Simulation summary

| compound | space group | case | theory | remark | result |
|---|---|---|---|---|---|
| LaZrNi4Ga2 | P-6m2 | - | vdW-DF3-opt2 | - | density of states within about 0.2 eV of the Fermi energy 0.746 states/eV per atom |
| NbPt3 intermetallic | P4/mmm, no. 123 | - | DFT (PBEsol) | - | density of states within about 0.2 eV of the Fermi energy 0.757 states/eV per atom; mean magnitude of the group velocity on the Fermi surface 5.813 10⁵ m/s; G_H 103.1 GPa; Young's modulus E in the Hill approximation 273.7 GPa; elastic modulus C11 452.9 GPa; elastic modulus C12 128.2 GPa |
| Cu3SbTe4 | I-42m, no. 121 | - | BEEF-vdW | - | density of states within about 0.2 eV of the Fermi energy 0.415 states/eV per atom |
| Mg2LaPd2 intermetallic | I4/mmm, no. 139 | - | DFT (PBEsol) | - | density of states within about 0.2 eV of the Fermi energy 0.468 states/eV per atom; G_H 19.21 GPa; Young's modulus E in the Hill approximation 53.15 GPa; elastic modulus C11 94.82 GPa; elastic modulus C12 63.45 GPa; elastic modulus C13 63.09 GPa |
| La2PtPdP2 | P-6m2 | -1% biaxial strain in the (0001) plane | SOGGA | - | density of states within about 0.2 eV of the Fermi energy 0.422 states/eV per atom; energy difference ΔE with respect to the unstrained lattice 3.793 meV/atom; ⟨σ_∥⟩ (tension positive) -2.644 GPa |
| Mo2In3Sb (molybdenum indium antimonide) | Fmm2, no. 42 | - | DFT (r2SCAN) | - | density of states within about 0.2 eV of the Fermi energy 0.396 states/eV per atom |
| SnGe5 (tin germanide) | Imm2, no. 44 | +4.5% biaxial strain in (010), no Poisson relaxation | DFT-LDA | - | density of states within about 0.2 eV of the Fermi energy 0.057 states/eV per atom; energy difference ΔE with respect to the unstrained lattice 43.66 meV/atom; ⟨σ_∥⟩ (tension positive) 5.878 GPa |
| CaIrSn | P4/nmm | +3% biaxial strain in the (001) plane, other dimensions held | optB86b-vdW | - | density of states within about 0.2 eV of the Fermi energy 0.636 states/eV per atom |
| Zr3S4Te2 | P-3m1, no. 164 | biaxial ε_∥ = +1%, (0001) plane | r²SCAN+rVV10 | - | density of states within about 0.2 eV of the Fermi energy 0.180 states/eV per atom; energy difference ΔE with respect to the unstrained lattice 2.061 meV/atom; ⟨σ_∥⟩ (tension positive) 1.228 GPa |
| ordered ZnS0.6Se0.4 | R-3m, no. 166 | - | DFT (PBEsol) | - | density of states within about 0.2 eV of the Fermi energy 0.199 states/eV per atom |
| Ca2Au intermetallic | Cmce, no. 64 | - | DFT (r2SCAN) | - | density of states within about 0.2 eV of the Fermi energy 0.744 states/eV per atom |
| NbSi4C5 | P3m1, no. 156 | - | OFR2 | - | density of states within about 0.2 eV of the Fermi energy 0.332 states/eV per atom |
| MgCuZn intermetallic | I4mm, no. 107 | - | HISS | doubtful: the k-mesh, or the interpolation on it, may be too coarse | density of states within about 0.2 eV of the Fermi energy 0.206 states/eV per atom; mean magnitude of the group velocity on the Fermi surface 12.88 10⁵ m/s |
| TaZrCN | Pmm2 | on the lattice of HfZrCN | hybrid DFT (HSE06) | - | density of states within about 0.2 eV of the Fermi energy 0.171 states/eV per atom |
| Cu3Al5 | Amm2 | - | DFT (PBEsol) | - | density of states within about 0.2 eV of the Fermi energy 0.324 states/eV per atom |
| InB3P3Sb | P3m1 | - | r²SCAN+rVV10 | - | density of states within about 0.2 eV of the Fermi energy 0.159 states/eV per atom |
| D022 VNi3 | - | - | DFT-LDA | - | density of states within about 0.2 eV of the Fermi energy 0.664 states/eV per atom; mean magnitude of the group velocity on the Fermi surface 2.739 10⁵ m/s |
| AgIr2Sn2 intermetallic | P-3m1, no. 164 | - | vdW-DF2 | - | density of states within about 0.2 eV of the Fermi energy 0.581 states/eV per atom |
| WCo3Al2 | P4/mmm | +1.5% biaxial strain in the (001) plane, other dimensions held | AM05 | - | density of states within about 0.2 eV of the Fermi energy 0.511 states/eV per atom; energy difference ΔE with respect to the unstrained lattice 8.628 meV/atom; ⟨σ_∥⟩ (tension positive) 7.751 GPa |
| NbVWSi6 | Fmm2 | - | DFT-LDA | - | density of states within about 0.2 eV of the Fermi energy 0.323 states/eV per atom |
| Sc3Zn2Ga intermetallic | P-3m1, no. 164 | - | AM05 | - | density of states within about 0.2 eV of the Fermi energy 0.792 states/eV per atom |
| MnRu2Bi | Fm-3m | - | HISS | - | density of states within about 0.2 eV of the Fermi energy 0.255 states/eV per atom; spin polarization near the Fermi level 36.84 %; largest local magnetic moment (spin contribution) 4.341 μB |
| Ge9C | R3m, no. 160 | +1.6% axial strain in the [0001] direction | hybrid DFT (HSE06) | - | density of states within about 0.2 eV of the Fermi energy 0.052 states/eV per atom; energy difference ΔE with respect to the unstrained lattice 2.913 meV/atom; σ_uniaxial (tensile > 0) 2.789 GPa |
| ordered Ba0.75Ca0.25 | I4/mmm, no. 139 | in the Ba3Sr lattice | r²SCAN+SOC | - | density of states within about 0.2 eV of the Fermi energy 1.756 states/eV per atom; mean magnitude of the group velocity on the Fermi surface 1.974 10⁵ m/s |
| Nb3N (niobium nitride) | P-6m2, no. 187 | - | optB88-vdW | - | density of states within about 0.2 eV of the Fermi energy 0.746 states/eV per atom; mean magnitude of the group velocity on the Fermi surface 3.930 10⁵ m/s |
| LaCu4Ag2 intermetallic | I4/mmm, no. 139 | - | DFT (r2SCAN) | - | density of states within about 0.2 eV of the Fermi energy 0.604 states/eV per atom |
| Ag2HgSiSe3Te | Cm, no. 8 | biaxial ε_∥ = +1.5%, (001) plane | vdW-DF3-opt2 | - | density of states within about 0.2 eV of the Fermi energy 0.077 states/eV per atom |
| Na3HgF6 (sodium mercury fluoride) | R3, no. 146 | - | vdW-DF-cx | doubtful: the average over energy may be far from the value at the Fermi level itself, and can even change the other way | density of states within about 0.2 eV of the Fermi energy 1.021 states/eV per atom |
| Hf2ZnGa intermetallic | Fm-3m, no. 225 | - | hybrid DFT (HSE06) | - | density of states within about 0.2 eV of the Fermi energy 0.604 states/eV per atom; mean magnitude of the group velocity on the Fermi surface 4.925 10⁵ m/s |
| ZrSnSe2Te2 | P2/m, no. 10 | - | rVV10 | - | density of states within about 0.2 eV of the Fermi energy 0.441 states/eV per atom; G_H 11.08 GPa; Young's modulus E in the Hill approximation 29.85 GPa; VRH Poisson's ratio 0.346 |
| BaIrTe (barium iridium telluride) | P-6m2, no. 187 | - | optB86b-vdW | - | density of states within about 0.2 eV of the Fermi energy 0.900 states/eV per atom |
| YZr2Al intermetallic | P4/mmm, no. 123 | - | hybrid DFT (HSE06) | - | density of states within about 0.2 eV of the Fermi energy 0.732 states/eV per atom; G_H 46.36 GPa; Young's modulus E in the Hill approximation 116.5 GPa; elastic modulus C11 132.6 GPa; elastic modulus C12 67.71 GPa; elastic modulus C13 51.40 GPa |